formula  symmetry  case  functional  result
YCu$_{2}$As$_{2}$  P$\bar{3}$m1  -  LAK  near-Fermi-level density of states (DOS, window half-width ≈ 0.2 eV) 0.465 states/eV per atom
1T-SiTe2  P-3m1  +2% uniaxial strain along [11-20]  rVV10  near-Fermi-level density of states (DOS, window half-width ≈ 0.2 eV) 0.525 states/eV per atom; mean carrier speed at the Fermi energy 4.797 10⁵ m/s; E$_{strain}$ 1.351 meV atom⁻¹; uniaxial stress (tension positive) 0.698 GPa
SrAg$_{4}$Sb$_{2}$  R$\bar{3}$m  [11$\bar{2}$0] axis strained by +3%, remaining dimensions unchanged  r2SCAN  near-Fermi-level density of states (DOS, window half-width ≈ 0.2 eV) 0.110 states/eV per atom; E$_{strain}$ 6.844 meV atom⁻¹; uniaxial stress (tension positive) 2.998 GPa
Sc$_{2}$RuIn  P4/mmm  pressure: 1.5 GPa  PBEsol  near-Fermi-level density of states (DOS, window half-width ≈ 0.2 eV) 0.361 states/eV per atom; mean carrier speed at the Fermi energy 5.388 10⁵ m/s
Cu$_{3}$AsSe$_{3}$S  R3m  pressure: 1 GPa  MN15-L  near-Fermi-level density of states (DOS, window half-width ≈ 0.2 eV) 0.254 states/eV per atom
ordered Rb$_{0.5}$Na$_{0.5}$O$_{3}$  C2/m  -  r2SCAN  near-Fermi-level density of states (DOS, window half-width ≈ 0.2 eV) 1.509 states/eV per atom
Pb$_{2}$ZnSe$_{2}$Te  P$\bar{3}$m1  lattice fixed to that of Pb$_{2}$CdSe$_{2}$Te  PBEsol  near-Fermi-level density of states (DOS, window half-width ≈ 0.2 eV) 0.022 states/eV per atom
NbPd$_{4}$  I4/m  -  r2SCAN-L  near-Fermi-level density of states (DOS, window half-width ≈ 0.2 eV) 0.762 states/eV per atom
SnGeSi  P$\bar{3}$m1  -  rSCAN  near-Fermi-level density of states (DOS, window half-width ≈ 0.2 eV) 0.023 states/eV per atom
SrCa2CuN  P4/mmm  -  PBEsol  near-Fermi-level density of states (DOS, window half-width ≈ 0.2 eV) 0.576 states/eV per atom; isotropic shear modulus μ (Hill approximation) 28.71 GPa; Young's modulus E in the Hill approximation 71.91 GPa; single-crystal elastic constant C11 105.4 GPa; single-crystal elastic constant C12 23.62 GPa; single-crystal elastic constant C13 22.81 GPa
Si3C  R3m  at 7.5 GPa  GFN1-xTB (tight binding)  near-Fermi-level density of states (DOS, window half-width ≈ 0.2 eV) 0.155 states/eV per atom; mean carrier speed at the Fermi energy 3.908 10⁵ m/s
Ti2MoSi2  C2/m  on the lattice of Ti2MoAl2  r2SCAN+SOC  near-Fermi-level density of states (DOS, window half-width ≈ 0.2 eV) 0.952 states/eV per atom